Computed values

| Compound | Symmetry | System | Functional | Remark | Result |
|---|---|---|---|---|---|
| CH₂* on the Ni-terminated δ-Ni₂Si(100) surface (axes b < a < c) | - | - | rev-vdW-DF2 | - | Bader charge on the adsorbate (net) -0.86 e; adsorption-induced work function change at a coverage of one adsorbate per 1.05 nm² -0.05 eV; maximum harmonic vibrational wavenumber of the adsorbate 3065 cm-1 |
| w-CoO(0001) with a bridging OH density of 5.7 × 10¹⁴ cm⁻² (Co native oxide model) | - | HfCl4 adsorbed on a full inhibitor layer of acetic acid (bound by AcOH + OH* → C2H3O2* + H2O; 5.7 per nm²), simulation cell cross-section 1.40 nm² | r2SCAN+rVV10 | not checked against measurements; includes a rearrangement of the surface | non-dissociative adsorption energy (negative if bound) -0.53 eV |
| the gas-phase dissociative ionization e⁻ + RuF(CO)2 → Ru(CO)2⁺ + F + 2 e⁻ | - | - | r2SCAN-D4//ωB97X-D3(BJ) | not checked against measurements | thermodynamic threshold energy at 0 K 12.60 eV |
| clean Ge(001)-2×1 | - | reaction As (adatom) + Ge (top layer) → As (top layer) + Ge (adatom) (incorporation of an adatom), 2.56 nm² cell | rev-vdW-DF2//r2SCAN+rVV10 | not checked against measurements | incorporation energy (negative if favorable) -0.34 eV |
| amorphous HfO₂ film surface with an areal OH density of 6.7/nm² | - | reaction C3H7Cl2Si* + H* → C3H8 + Cl2Si* at a full inhibitor layer of trichloro(propyl)silane (bound by Si(nPr)Cl3 + H* → SiC3H7Cl2* + HCl; 2.5 per nm²), simulation cell cross-section 1.19 nm² | ωB97M-V//r2SCAN+rVV10 | r2SCAN+rVV10 missed its lab check on layers' densities and losses; one patch of a glass that a learned potential made | reaction energy to the adsorbed products 0.16 eV; energy change of reaction, with the gaseous product released from the surface 0.64 eV; gaseous product desorption energy 0.48 eV |
| TiC | #225 | Ag-on-C substitution | RPBE on r2SCAN geometries | not checked against measurements | dissolution energy of Ag with bulk Ag and diamond as reference states 4.96 eV |
| rock-salt MgO | - | Y-on-Mg substitution, q = +1 | DFT (r2SCAN) | - | yttrium–oxygen distance for the 6 closest oxygen neighbors 2.19 angstrom; Y–O stretching force constant for the 6 nearest O neighbors 6.8 eV/Å² |
| 6-layer stack of InSe in AbbA BccB AbbA BccB AbbA BccB stacking | - | stacking written from the bottom layer up, anion sites capitalized | rev-vdW-DF2 with spin-orbit coupling | not checked against measurements | VB maximum position w.r.t. the vacuum above the slab (at 0.12 of the Γ→K segment) -5.533 eV; wavefunction weight on layer 1 from the bottom at the valence band edge E_v 8 %; wavefunction weight on layer 2 from the bottom at the valence band edge E_v 17 %; wavefunction weight on layer 3 from the bottom at the valence band edge E_v 25 %; wavefunction weight on layer 4 from the bottom at the valence band edge E_v 24 %; wavefunction weight on layer 5 from the bottom at the valence band edge E_v 18 % |
| bare Ir(111) surface | - | W atom (bonded to 6 C) of intact adsorbed W(CO)6, at a coverage of 0.98/nm² | RPBE ΔSCF on r2SCAN+rVV10 geometries | its lab check passed, but had no case like this; its calibration, in a metal, may not carry over; at best metastable, as a reacted form is lower; less sure for a transition metal in a compound | binding energy of the W 4f7/2 photoemission line (zero at the Fermi level, calibrated using one measured line) 31.37 eV |
| wurtzite AlN doped with 16.7% Cr on the cation sites | - | zero external stress, single Al₄₀Cr₈N₄₈ SQS cell, concerted ferroelectric switching via layered hexagonal geometry | DFT (PBEsol) | not checked against measurements; an electronic state is unsure | ΔE_sw (switching barrier) 98.7 meV per formula unit; reaction energy of polarization switching, E_final − E_initial, without dopant rearrangement 4.4 meV per formula unit |
| single Bi atom on Se-deficient freestanding monolayer 1H-WSe₂, two neighbouring Se atoms removed from the top surface | - | relaxed adsorption geometry, approach from above, periodic sheet of 79 atoms | HSE06+rVV10 on r2SCAN+rVV10 geometries | - | absolute HOMO level on the vacuum scale, atom side -5.45 eV; lowest unoccupied level relative to vacuum on the atom side -4.81 eV |
| CF₃ adsorbed on the hydrogen-terminated Si₀.₅Ge₀.₅(100) surface with a (2×1) dimer reconstruction and a single H on each dimer atom | - | adsorbed without dissociation, 0.82/nm² | r2SCAN+rVV10 | not checked against measurements; one random arrangement of the alloy; at best metastable, as a reacted form is lower in r2SCAN+rVV10; a bond of the surface opens | adsorption energy (negative if bound) -1.00 eV |
| α-cristobalite SiO2(101) with 4.9 single silanols per nm² | - | C atom (bonded to 2 H, C and Al; C-C 1.54 Å, C-Al 2.00 Å; one of 2 alike) of intact adsorbed Al(iBu)3, coverage 0.61 per nm² | HSE06 ΔSCF on r2SCAN+rVV10 geometries | its lab check passed, but had no case like this | C 1s XPS peak position on a binding-energy scale zeroed at the adsorbate-free surface's vacuum level and calibrated with one measured line 288.37 eV |
| dissociative electron attachment to gas-phase CH₃CF₂ producing CF₂⁻ and CH₃ | - | parent molecule: 1,1-difluoroethyl radical | CCSD(T)//ωB97X-D3(BJ) | not checked against measurements | thermodynamic threshold energy at 0 K 2.34 eV |
| Ti₅Si₃ | #193 | Ta diffusion by exchange with a vacancy, substitutional on the Ti site, paired with V_Ti | optB86b-vdW on r2SCAN geometries | not checked against measurements; activation energies built on it missed their lab check | migration energy along [001] 3.05 eV; upper-bound activation energy for migration in three dimensions 3.78 eV; peak energy of the highest impurity–vacancy exchange step, measured from the most strongly bound impurity–vacancy pair 2.10 eV |
| bare RuAl(110) | - | Si atom (in ClSi; bonded to Cl, and to 2 Ru and Al of the surface) of reacted SiCl2 (split into ClSi (on Al and Ru) and Cl (on Al and Ru)), coverage 1.00 per nm² | r2SCAN ΔSCF on r2SCAN+rVV10 geometries | not checked against measurements; other products may be lower | Si 2p3/2 CLS relative to Si coordinated to 2 Cl in an isolated SiCl₂ molecule, with the pre-adsorption surface work function added -4.85 eV; initial-state Si 2p3/2 CLS vs Si bonded to 2 Cl in SiCl₂(g), after adding Φ of the adsorbate-free surface -0.97 eV; final-state (FS) term of the Si 2p3/2 CLS (ref. Si bound to 2 Cl in SiCl₂ gas, adsorbate-free surface WF added) -3.88 eV |
| zircon-type HfSiO₄ | - | Hf monovacancy adjacent to interstitial H, charge 0, spin 1/2, about C1 symmetry, nucleus: Hf with 8 O at 2.11 to 2.27 Å, 4.17 Å from the atom with the most spin | hybrid DFT (HSE06) | this charge is never the stable one | net unpaired spin inside the atomic Voronoi polyhedron 0.000 electrons |
| gaseous W(C6H6)(CO) | - | name: (benzene)(carbonyl)tungsten | ωB97M-V//ωB97X-D3(BJ) | not checked against measurements | adiabatic ionization energy 6.33 eV |
| perovskite-type BaSnO₃ | - | +2% biaxially strained (001) film, P4/mmm structure, pseudo-cubic axes a ≤ b, single-domain fixed-strain response at 0 K | r2SCAN+rVV10 with PBEsol's Born charges and ε∞ | not checked against measurements | orientationally averaged static dielectric constant 21.1; static ε_r perpendicular to the film surface 17.3; static ε_r (E ∥ a) 22.9; static dielectric constant along b 22.9; static ε_r along c 17.3 |
| O₂ on the bare (111) surface of bixbyite Y₂O₃ | - | adsorbed without dissociation, 0.52/nm² | RPBE-D3//r2SCAN+rVV10 | not checked against measurements | adsorption energy (negative if bound) -0.18 eV |
| F-43m InAs containing 2.8×10²⁰ cm⁻³ of C_As defects (1.56% of As sites) | - | neutral dopants in a periodic supercell, lattice constants fixed at the undoped r2SCAN+rVV10 values, without SOC | DFT (r2SCAN) | the same calculation in HSE06 missed its lab check | theoretical bandgap shift of the undoped host with the same number of holes and a uniform compensating background 0.005 eV; optical band gap widening (undoped host, same hole concentration, jellium background) 0.252 eV; hole optical effective mass (undoped host, same hole concentration, jellium background) 0.470 mₑ; unscreened plasma energy E_p of the host crystal with the same hole density compensated by jellium instead of dopant ions 0.903 eV |
| diamond cubic Si | Fd-3m | Ge on Si's site next to a vacancy of Si, net spin 0 μB at charge +2 and 1 μB at charge +1 | HISS | such barriers missed their lab check, and real ones can be far lower | classical hole trapping barrier from configuration-coordinate potential energy curves, defect charge +1 before capture 0.02 eV; ΔE_b for h⁺ capture (Marcus), initial charge state +1 0.01 eV |
| W₂CoB₂ | #71 | - | DFT (PBEsol) | not checked against measurements | (ρ₀λ)_a, constant mean free path 10.4 ×10⁻¹⁶ Ω m²; ρ₀λ product along b (constant mean free path approximation) 8.63 ×10⁻¹⁶ Ω m²; (ρ₀λ)_c, constant mean free path 14.6 ×10⁻¹⁶ Ω m²; directionally averaged resistivity–mean free path product, constant-λ approximation 10.7 ×10⁻¹⁶ Ω m² |
| (110) facet of ZnF₂ | - | reaction Zn* + 2 F* + CH4(g) → Zn vacancy + ZnF(CH3)(g) + HF(g) at a top Zn atom (originally bonded to 5 F), 1.65 nm^2 surface supercell | RPBE//r2SCAN+rVV10 | r2SCAN+rVV10 missed its lab check on which materials etch | ΔE_rxn per atom removed (overall reaction) 2.40 eV |